Simulation summary

Sc2InN3 (P-3m1), +2% uniaxial strain along [0001]; LDA; hole effective mass (harmonic mean over directions) 0.398 m0; strain energy 4.789 meV/atom; σ_uniaxial (tensile > 0) 7.215 GPa
α-Ge3N4, under biaxial strain of +1% in the (0001) plane; r2SCAN (remark: doubtful); hole effective mass (harmonic mean over directions) 1.335 m0
LaAlO3 (#140); PW91; hole effective mass (harmonic mean over directions) 1.335 m0
Ge4SSe3 (Pm), at 3 GPa; rev-vdW-DF2 (remark: doubtful); hole effective mass (harmonic mean over directions) 0.357 m0
HfO2 (P42/nmc), +3% biaxial strain in the (001) plane; rev-vdW-DF2 (remark: doubtful); hole effective mass (harmonic mean over directions) 1.323 m0
HfZrO4 (#59); PBEsol (remark: doubtful); hole effective mass (harmonic mean over directions) 1.216 m0
BaPbTi2O6 (Amm2), at 3 GPa; PBEsol+U (remark: doubtful); hole effective mass (harmonic mean over directions) 0.882 m0
MgCd2ZnO4 (#160); LDA (remark: doubtful: the gap is so narrow that the bands may be inverted); hole effective mass (harmonic mean over directions) 0.186 m0
HfTi2SiO8 (#10); optB88-vdW; hole effective mass (harmonic mean over directions) 1.855 m0
CsLiClBr (#160); WC; hole effective mass (harmonic mean over directions) 1.421 m0; C11 16.27 GPa; C12 19.28 GPa; C13 14.51 GPa; C33 43.70 GPa
LaScAl2O6 (#123), at the lattice parameters of LaYAl2O6; PBE (remark: doubtful); hole effective mass (harmonic mean over directions) 0.858 m0
LiCuH2 (#166), initial space group C2/m; LDA; hole effective mass (harmonic mean over directions) 0.168 m0
Ge5STe4 (#8), under biaxial strain of -1.2% in the (001) plane; LDA; hole effective mass (harmonic mean over directions) 0.293 m0
Mg5S2Se2Te (#44); PBEsol (remark: doubtful); hole effective mass (harmonic mean over directions) 0.535 m0
Au2Al2Se3Te (#5); PBE (remark: doubtful); hole effective mass (harmonic mean over directions) 0.383 m0
SrSnO3 (#148); MS2 (remark: doubtful); hole effective mass (harmonic mean over directions) 2.194 m0
SiO2 (#119), under biaxial strain of -1.5% in the (100) plane; WC; hole effective mass (harmonic mean over directions) 1.880 m0
BaCaTi2O6 (#123), under biaxial strain of +3% in the (110) plane; r2SCAN (remark: doubtful); hole effective mass (harmonic mean over directions) 1.227 m0
HfZnO3 (#155), +1.5% [0001] uniaxial strain; PBEsol; hole effective mass (harmonic mean over directions) 1.666 m0; strain energy 1.406 meV/atom; σ_uniaxial (tensile > 0) 2.776 GPa
Pb2InNbO6 (Pmm2); r²SCAN+rVV10; hole effective mass (harmonic mean over directions) 0.739 m0
Pb2SSe, 2D slab; r2SCAN (remark: doubtful); hole effective mass (harmonic mean over directions) 0.186 m0
NaNbN2 (#166), under biaxial strain of +3% in the (0001) plane; SCAN; hole effective mass (harmonic mean over directions) 0.303 m0; strain energy 28.23 meV/atom; ⟨σ∥⟩ (tension positive) 12.68 GPa
CaCd2As2 (#164); PBEsol+D3; hole effective mass (harmonic mean over directions) 0.090 m0
Ba2TiPbO6 (#225); PW91 (remark: doubtful); hole effective mass (harmonic mean over directions) 0.958 m0
MgZnO2 (#8), +1.5% [001] uniaxial strain; PW91; hole effective mass (harmonic mean over directions) 0.853 m0
pyrochlore In2Ge2O7, biaxially strained by +2% in the (001) plane, cell otherwise fixed; LDA (remark: doubtful); hole effective mass (harmonic mean over directions) 1.724 m0
Sc2In2Al3N7 (#8), biaxially strained by -2.25% in the (001) plane, cell otherwise fixed; PBEsol (remark: doubtful); hole effective mass (harmonic mean over directions) 0.616 m0
MgIn2HfO6 (#164); LDA (remark: doubtful); hole effective mass (harmonic mean over directions) 1.440 m0
SnCd2F6 (#65); PBE; hole effective mass (harmonic mean over directions) 3.074 m0; total energy with respect to the I4/mmm-ordered phase -2.010 meV/atom; arithmetic mean of the Voigt and Reuss shear moduli 20.07 GPa; Hill-averaged Young's modulus 55.79 GPa; Voigt-Reuss-Hill Poisson ratio ν_VRH 0.390; polycrystalline longitudinal sound velocity 4.429 km s⁻¹
Al2CS (#160); PBEsol; hole effective mass (harmonic mean over directions) 0.490 m0; arithmetic mean of the Voigt and Reuss shear moduli 60.43 GPa; Hill-averaged Young's modulus 149.9 GPa; C11 222.6 GPa; C12 64.54 GPa
cubic SrTiO3, +3% [111] uniaxial strain, lateral dimensions fixed; PBE; hole effective mass (harmonic mean over directions) 1.216 m0; strain energy 9.848 meV/atom; σ_uniaxial (tensile > 0) 8.742 GPa
Cd3Mg3SSe5 (#156); PBE; hole effective mass (harmonic mean over directions) 0.419 m0; arithmetic mean of the Voigt and Reuss shear moduli 15.52 GPa; Hill-averaged Young's modulus 41.87 GPa; C11 68.15 GPa; C12 38.06 GPa